Simulation summary

| Crystal | Space group | Theory | Remark | Mixing energy relative to BaO and SrO in the P42/mnm structure [meV per atom] |
|---|---|---|---|---|
| ordered Ba0.25Sr0.75O | Amm2 | PBEsol | doubtful: the cell and its end members may not have kept one structure | 7.144 |